{"compound": "SiMe3(OH) adsorbed on α-cristobalite SiO2(101) with 2.4 OSiMe3 and 2.4 OH per nm²", "system": "associative (non-dissociative) adsorption at 0.61 nm⁻²", "method": "r2SCAN+rVV10", "remark": "distant slab atoms move, so it may depend on the cell's size; one of several forms of this termination", "shortest H···O hydrogen-bond distance (surface O-H donor) [Å]": 1.79, "largest change in Si-O bond length on adsorption [Å]": 0.013, "largest change in O-H bond length on adsorption [Å]": 0.011}
{"compound": "O3/β-Si3N4(0001) with 6.0 F nm⁻² and 6.0 NH nm⁻²", "system": "associative (non-dissociative) adsorption at 0.67 nm⁻²", "method": "r2SCAN+rVV10", "remark": "the gap nearly closes, so it's sensitive to the cell and method", "shortest donor-H-to-acceptor distance in N-H···O hydrogen bonds from the surface [Å]": 2.22, "largest Δd(O-O) on adsorption [Å]": 0.011}
{"compound": "EtOH adsorbed on Si(100)-(2×1), with one NH2 and one H on each dimer, and every NH2 on the same side of the row", "system": "associative (non-dissociative) adsorption at 0.85 nm⁻²", "method": "r2SCAN+rVV10", "shortest O-H···N hydrogen bond length, from adsorbate H to acceptor N [Å]": 1.82, "largest change in O-H bond length on adsorption [Å]": 0.027}
{"compound": "H2S adsorption complex on O-terminated TiN(111), with the O overlayer continuing the N sublattice at 1 ML and one third of its atoms bonded to H", "system": "associative (non-dissociative) adsorption at 1.08 nm⁻²", "method": "r2SCAN+rVV10", "remark": "an idealized termination", "shortest S-H···O hydrogen bond length, from adsorbate H to acceptor O [Å]": 2.17, "largest change in S-H bond length on adsorption [Å]": 0.010}
{"compound": "Cr(CO)6 adsorbed on amorphous Al2O3 with 7.2 OH per nm²", "system": "coverage 0.90 per nm², intact", "method": "r2SCAN+rVV10", "remark": "one small patch, and a learned potential made the glass; the surface is metastable, as it has a lower form; a bond of the surface opens", "shortest H···O hydrogen-bond distance (surface O-H donor) [Å]": 2.02, "largest change in Cr-C bond length on adsorption [Å]": -0.022}
{"compound": "iPrOH adsorbed on hydroxylated rutile SnO2(110), with 4.7 terminal OH and 4.7 bridging OH per nm²", "system": "coverage 0.78 per nm², intact", "method": "r2SCAN+rVV10", "shortest H···O hydrogen-bond distance (surface O-H donor) [Å]": 1.65, "largest change in O-H bond length on adsorption [Å]": 0.021}
{"compound": "N2O adsorbed on OH-terminated 4H-SiC(0001), with one OH on each top Si atom", "system": "associative (non-dissociative) adsorption at 1.02 nm⁻²", "method": "r2SCAN+rVV10", "remark": "an idealized termination", "shortest H···O hydrogen-bond distance (surface O-H donor) [Å]": 2.22, "largest Δd(N-N) on adsorption [Å]": -0.001, "largest change in N-O bond length on adsorption [Å]": 0.001}
{"compound": "EtOH adsorbed on AlN(0001), with NH2 on three in four of the top Al atoms and NH3 on the rest", "system": "associative (non-dissociative) adsorption at 1.00 nm⁻²", "method": "r2SCAN+rVV10", "remark": "the slab has an unscreened polarization field", "shortest O-H···N hydrogen bond length, from adsorbate H to acceptor N [Å]": 1.91, "largest change in O-H bond length on adsorption [Å]": 0.021}